Compound; Symmetry; Case; Functional; Remark; Result
AlN(10-10) with adsorbed NH2 (one per top Al) and H (one per top N); -; "reaction N-AlCl2* + N2H4 → N-AlCl(NHNH2)* + HCl (co-reactant's ligand exchange; following N-H* + AlCl3 → N-AlCl2* + HCl; the grafted Al is bonded to one N and two NH2 of the surface), in-plane supercell area 0.93 nm²"; transition-state theory on ωB97M-V//r2SCAN+rVV10; "r2SCAN+rVV10 missed its lab check on barriers; a higher saddle may lie on the way; the products lie above the transition state"; "log10 of the rate constant of crossing the barrier in s⁻¹ (from the adsorbed state, 300 °C) 3.5; log10 of the rate constant of crossing the barrier in s⁻¹ (from the adsorbed state, 400 °C) 4.7"
gas-phase proton-transfer reaction SnCl2 + HCOOH → Sn(HCOO)Cl + HCl; -; -; ωB97X-D3(BJ); -; "Sn-O distance (new bond in the first product) 2.25 Å; Sn-O Mayer bond order (new bond in the first product) 0.93; Hirshfeld charge on the Sn in the first product 0.50 e; H-Cl distance (new bond in the second product) 1.28 Å; H-Cl Mayer bond order (new bond in the second product) 0.99"
gaseous SbOBr3⁻; -; doublet, anion of: tribromooxoantimony; ωB97X-D3(BJ); -; largest Br-Sb-O angle 109 degrees
amorphous InGaZnO4 (a-InGaZnO4); -; "O atom (bonded to 1 In and 3 Ga; 2.63 Å from the defect) (the lower in coupling of 2 such) at interstitial H (charge +1; as a hydroxyl; nearest metals Ga at 2.3 Å, In at 2.6 Å, Ga at 2.6 Å, Zn at 2.7 Å and Ga at 2.9 Å)"; r²SCAN; "such values missed their lab check; a learned potential made the glass; the sign means little, as η is near 1"; "quadrupole coupling C_Q of ¹⁷O -3.01 MHz; field-gradient asymmetry η 0.96"
reaction CH3CH2CHC* → CH3CHCHC* + H* on Si-terminated ZrSi2(021) (axes c < a < b); -; -; rev-vdW-DF2; this method missed its lab check; activation barrier from the adsorbed reactant 0.89 eV
fragmentation pathway [ZrClBr2]⁺ → ZrClBr + [Br]⁺ (gas phase); -; -; ωB97M-V//ωB97X-D3(BJ); not checked against measurements; dissociation energy at 0 K 8.41 eV
WO2F adsorbed on Si-terminated tetragonal WSi2(112); -; -; r2SCAN+rVV10//rev-vdW-DF2; the same calculation in rev-vdW-DF2 missed its lab check on binding energies; "harmonic free energy of adsorption at 10 Pa (200 °C) -3.58 eV; harmonic free energy of adsorption at 10 Pa (300 °C) -3.27 eV; harmonic free energy of adsorption at 10 Pa (400 °C) -2.97 eV"
beta-silicon nitride; -; As-for-Si substitution, charge -3, atom: N with 2 Si at 1.70 to 1.71 Å and 1 As at 1.95 Å, 1.8 Å from the defect; r²SCAN; -; "Bader charge of N (ground state) -2.04 e; change in the Bader charge of N (from the perfect crystal) 0.27 e"
methylated amorphous SiO2 (a model of SiOCH), with 2.8 Si-CH3 and 1.4 OH per nm², carrying the product of O-H* + Ru(C6H6)(chd) → O-Ru(C6H6)(chd·H)*; -; reaction Ru(C6H6)(chd·H)* + H2 → Ru(chd·H)(H2)* + C6H6 (with further changes of bonds), lateral cell area 1.45 nm², under 10 Pa of gas; transition-state theory on r2SCAN+rVV10; "not checked against measurements; one patch of a glass that a learned potential made; other bonds change too; the slab may have a lower form"; "Arrhenius activation energy of desorption of the gaseous product (250 °C) 0.43 eV; log10 of the prefactor of desorption of the gaseous product in s⁻¹ (250 °C) 15.8; log10 of the rate constant of desorption of the gaseous product in s⁻¹ (250 °C) 11.7"
single interstitial Al atom in a-MgSiO3; -; in the 0 charge state, mean over the most stable site of each cell; PBEsol on r2SCAN geometries; "not checked against measurements; a learned potential made the glass; charge or spin leaves the guest in some cells; the glass settled further in some cells"; "solution energy (against bulk Al) 0.78 eV; solution energy (against a free Al atom) -3.03 eV"
B adsorbed on Cu(111); -; boron coverage of 2.0 nm⁻², most stable position; r2SCAN+rVV10 on rescaled rev-vdW-DF2 geometries; the same calculation in rev-vdW-DF2 missed its lab check on pure metals; adsorption energy (B taken from gaseous BH3 minus 3/2 H2, negative if exothermic) 0.95 eV
MoCl3I⁻ + Cl dissociation channel of electron attachment to an isolated MoCl4I molecule; -; -; r2SCAN-D4//ωB97X-D3(BJ); not checked against measurements; thermochemical threshold energy at 0 K -0.49 eV
the gas-phase reaction Si(allyl)Cl3 → SiCl3 + allyl; -; -; a collision-limit estimate on PBE0-D3(BJ); not checked against measurements; "log10 of an upper bound on the high-pressure rate constant in s⁻¹ (200 °C) -14.7; log10 of an upper bound on the high-pressure rate constant in s⁻¹ (300 °C) -8.8; log10 of an upper bound on the high-pressure rate constant in s⁻¹ (400 °C) -4.7"
HfCp2Cl2 adsorbed on bare W(110); -; associative (non-dissociative) adsorption at 0.88 nm⁻²; rev-vdW-DF2; at best metastable, as a reacted form is lower in r2SCAN+rVV10; shortest bond from adsorbate Cl to surface W 2.53 Å
separation of gas-phase In(SH) into neutral In and SH fragments; -; -; CCSD(T)//ωB97X-D3(BJ); not checked against measurements; bond dissociation energy at 0 K 3.19 eV
Σ3 (55-7)/(-1-13)[1-10] asymmetric tilt grain boundary in fcc Ir; -; -; r2SCAN + Landauer transport; this method missed its lab check; "specific resistance 0.508 fΩ m²; mean electron reflection probability (incident from the (55-7) grain) 48.7 %; mean electron reflection probability (incident from the (-1-13) grain) 51.4 %; Landauer conductance per area 0.9864 ×10¹⁵ S/m²"
an isolated pair of neutral Cr and Re atoms; -; lowest electronic state found, positive if the Re end is positive; scalar-relativistic r2SCAN; -; "dipole moment (1.3 Å apart) -0.09 D; dipole moment (1.4 Å apart) -0.02 D; dipole moment (1.5 Å apart) 0.06 D; dipole moment (1.6 Å apart) -2.21 D; dipole moment (1.8 Å apart) -0.57 D; dipole moment (2 Å apart) -0.88 D"
hydroxylated m-ZrO2(-111) with 4.5 bridging OH/nm²; -; reaction O-H* + HfCl4 → O-HfCl3* + HCl, lateral cell area 1.33 nm², under 10 Pa of gas; transition-state theory on ωB97M-V//r2SCAN+rVV10; "r2SCAN+rVV10 missed its lab check on sticking probabilities; a higher saddle may lie on the way; an unconfirmed saddle; includes a rearrangement of the surface; the saddle covers only part of the step; the saddle may be that of another motion; with estimated vibrations"; "log10 of the net rate per site in s⁻¹, ignoring competing reactions (150 °C) -2.9; log10 of the net rate per site in s⁻¹, ignoring competing reactions (250 °C) 0.4; log10 of the net rate per site in s⁻¹, ignoring competing reactions (350 °C) 2.6; log10 of the net rate per site in s⁻¹, ignoring competing reactions (450 °C) 3.8"
gas-phase reaction SiH2Br2 + H2O → SiH2Br(OH) + HBr; -; -; ωB97M(2)//PBE0-D3(BJ); -; reaction enthalpy at 298 K -10.7 kJ/mol
gas-phase ion-pair formation e⁻ + SiF3(NEt2) → SiF3⁻ + NEt2⁺ (rearranged) + e⁻; -; -; B2GP-PLYP-D3(BJ)//ωB97X-D3(BJ); not checked against measurements; thermochemical threshold energy at 0 K 7.25 eV
OH-terminated amorphous HfO2 (6.7 OH nm⁻²); -; reaction OH* + EtOH → OEt* + H2O (EtOH = ethanol), lateral cell area 1.19 nm², under 10 Pa of gas; transition-state theory on rev-vdW-DF2//r2SCAN+rVV10; "this method missed its lab check on sticking probabilities; one patch of a glass that a learned potential made"; "Arrhenius activation energy of the reaction from the adsorbed state (250 °C) 0.42 eV; log10 of the rate constant of the reaction from the adsorbed state in s⁻¹ (250 °C) 9.0; log10 of the reverse rate constant in s⁻¹ (250 °C) 10.2; log10 of the reaction probability per collision (250 °C) -0.5"
CHNH* dissociation to HCN* + H* at the (321) surface of molybdenum; -; -; harmonic transition-state theory on RPBE//rev-vdW-DF2; -; "log10 of the forward rate constant in s⁻¹ (200 °C) 1.4; log10 of the forward rate constant in s⁻¹ (300 °C) 3.5; log10 of the forward rate constant in s⁻¹ (400 °C) 4.9; log10 of the backward rate constant in s⁻¹ (300 °C, per site at unit coverages) -4.6"
clean Si(001)-(2×1) surface; -; reaction H2O(g) → OH* + H* (dissociative adsorption) at the two atoms of one dimer (bare Si and bare Si), in-plane supercell area 2.36 nm²; r2SCAN+rVV10; -; "O-Si distance at the transition state (a bond that the reaction forms) 1.82 Å; H-Si distance at the transition state (a bond that the reaction forms) 1.88 Å; O-H distance at the transition state (a bond that the reaction breaks) 1.24 Å; lower bound on the transition state's imaginary frequency 1286 cm-1"
gaseous Al(CF3)3; -; name: tris(trifluoromethyl)aluminium; PBE0-D3(BJ)//ωB97X-D3(BJ); not checked against measurements; "adiabatic ionization energy (the cation is in loosely held pieces) 8.18 eV; vertical electron affinity 1.47 eV; adiabatic electron affinity 2.35 eV; anion vertical detachment energy 3.41 eV"
HfF4(100) with one added HfF4 unit; -; ligand transfer F* + Hhfac → hfac* + HF, which hands hfac to the added Hf atom (originally bonded to 6 F), 1.52 nm² slab cell; HSE06-D3(BJ)//r2SCAN+rVV10; "not checked against measurements; the product has a lower form"; "reaction energy (from the separated reactants to the separated products) -0.11 eV; desorption energy of the gaseous product 0.38 eV"
amorphous Al2O3 with 7.2 OH per nm²; -; "surface O atom (bonded to 3 Al, and to Ti of the adsorbate; 2.2 Å below the adsorbate-free surface's top heavy atom) beside intact adsorbed Ti(OMe)4, coverage 0.90 per nm²"; r2SCAN ΔSCF on r2SCAN+rVV10 geometries; "its lab check passed, but had no case like this; one small patch, and a learned potential made the glass; the surface is metastable, as it has a lower form"; "core-level O 1s binding energy (from the vacuum level of the adsorbate-free surface, calibrated to one measured line) 536.77 eV; core-level O 1s binding-energy shift (relative to the substrate's own line) 0.74 eV; initial-state part of the O 1s shift (relative to the substrate's own line) 0.95 eV; final-state (screening) part of the O 1s shift (relative to the substrate's own line) -0.21 eV"
amorphous Ga2O3 (a-Ga2O3); -; "O atom (bonded to 3 Ga; 2.89 Å from the defect) at an O vacancy holding one H (charge -1; as H on metal; the missing O was bonded to 3 Ga; nearest metals Ga at 1.5 Å, Ga at 1.7 Å, Ga at 2.2 Å, Ga at 2.9 Å and Ga at 3.4 Å)"; r²SCAN; "not checked against measurements; a learned potential made the glass; metals trap two of the electrons, and in HSE06 such forms are almost never as stable as charge +1; includes a lasting rearrangement of the glass; without the cell's charged background, about 0.2 eV higher per unit of positive charge; with the core hole its sign may differ"; "initial-state O 1s binding-energy shift (relative to its element's mean in the defect-free film) 0.07 eV; initial-state O 1s binding-energy shift (relative to the same atom without the defect) 0.19 eV"
magnesia; Fm-3m; Zn-for-Mg substitution; DD-RSH-CAM; -; "distance from the Zn atom to its nearest neighbour, O (charge +1) 1.99 Å; displacement of the Zn atom from the lattice site (charge +1) 0.15 Å; distance from the Zn atom to its nearest neighbour, O (charge 0) 2.12 Å; displacement of the Zn atom from the lattice site (charge 0) 0.00 Å"
the reactant complex of the gas-phase protolysis IrF6 + N2H4 → Ir(NH2NH)F5 + HF; -; quartet; ωB97X-D3(BJ); -; "Ir-F distance (bond that the reaction breaks) 1.95 Å; Ir-F Mayer bond order (bond that the reaction breaks) 0.60; H-N distance (bond that the reaction breaks) 1.05 Å; H-N Mayer bond order (bond that the reaction breaks) 0.86; Ir-N distance (bond that the reaction forms) 3.71 Å; Ir-N Mayer bond order (bond that the reaction forms) 0.00"
initially clean bixbyite In2O3(111) with 1.7 O atoms per nm² each replaced by 2 Br; -; removal of one surface atom as InBr3(g), 1.78 nm² slab cell; HSE06//r2SCAN+rVV10; "not checked against measurements; an upper bound"; removal energy (at the easiest site found, with any ligands taken from the surface) 4.11 eV
V_N near the Si3N4/Si(001) interface; -; interface 1, depth 3.2 Å into a-Si3N4, 3 silicon neighbors; TASK; "one site in one model; the defect moves or rebonds away from this site; the same calculation in HSE06 missed its lab check"; transition level above valence band of Si (+1/-1) 0.29 eV
third TS of the aqueous YCl2(H2O)-OY(OH)2(H2O) + HF reaction (Y-O bond-breaking pathway, cluster model of Y2O3); -; "3 further explicit waters, etchant at 1 mol/L, a path on which the metal first binds the new group; at this point: Y-O breaks"; B3LYP-D4/C-PCM; -; "Y-O distance (bond to the leaving group) 3.295 Å; magnitude of the imaginary frequency 80 cm-1"